{"formula": "rhombohedral Ba2Sr6Ca3 (0001) surface", "sg": "R-3m", "case": "terminated by Sr over Ba", "xc": "r2SCAN", "surface energy [J m-2]": 0.3}
{"formula": "hexagonal Ni3In (0001) surface", "sg": "P6_3/mmc", "case": "terminated by Ni3In over Ni3In", "xc": "r2SCAN", "surface energy [J m-2]": 1.6}
{"formula": "tetragonal CaIr2ZnSi (112) surface", "sg": "P4/nmm", "case": "terminated by Si over Ir", "xc": "r2SCAN", "surface energy [J m-2]": 1.5}
{"formula": "CaGe(PO4)2", "sg": "C2/m", "case": "(11-2) surface, ending in O over O", "xc": "r2SCAN", "surface energy [J m-2]": 0.7}
{"formula": "tetragonal Li2AuSn2 (101) surface", "sg": "I4_1/amd", "case": "terminated by Li over Au", "xc": "r2SCAN", "surface energy [J m-2]": 0.7}
{"formula": "B33 TiNi (001) surface", "case": "terminated by TiNi over TiNi", "xc": "r2SCAN", "surface energy [J m-2]": 2.4}
{"formula": "BaMnSb2", "sg": "I4/mmm", "case": "(105) surface, ending in half a plane of Sb over Mn", "xc": "r²SCAN+rVV10", "surface energy [J m-2]": 0.7}
{"formula": "hexagonal CaAuP (10-10) surface", "sg": "P6_3/mmc", "case": "terminated by a half layer of Ca over AuP", "xc": "r2SCAN", "surface energy [J m-2]": 1.2}
{"formula": "SrPtGe", "sg": "P213", "case": "(100) surface, ending in Ge over Sr", "xc": "r2SCAN", "surface energy [J m-2]": 1.1}
{"formula": "orthorhombic SrPtAl2 (100) surface", "sg": "Cmcm", "case": "terminated by SrPtAl2 over SrPtAl2", "xc": "r2SCAN", "surface energy [J m-2]": 1.3}
{"formula": "monoclinic NiGe (31-2) surface", "sg": "C2/m", "case": "terminated by 2 Ge over Ni", "xc": "r2SCAN", "surface energy [J m-2]": 1.3}
{"formula": "tetragonal La5AgZn4 (105) surface", "sg": "P4/mmm", "case": "terminated by La5AgZn4 over La5AgZn4", "xc": "r2SCAN", "surface energy [J m-2]": 0.9}
{"formula": "orthorhombic FeAl6 (111) surface", "sg": "Cmcm", "case": "terminated by Al over Al and Al", "xc": "r2SCAN", "surface energy [J m-2]": 1.2}
{"formula": "tetragonal Ti2TaO6 (110) surface", "sg": "P4_2nm", "case": "terminated by 3 O over Ti4Ta2O6", "xc": "r²SCAN+U", "surface energy [J m-2]": 0.9}
{"formula": "tetragonal Sr4In2N (001) surface", "sg": "I4_1/amd", "case": "terminated by In over Sr", "xc": "r2SCAN", "surface energy [J m-2]": 0.7}
{"formula": "VPt8", "sg": "I4/mmm", "case": "(100) surface, ending in Pt over 2 Pt", "xc": "r2SCAN", "surface energy [J m-2]": 2.2}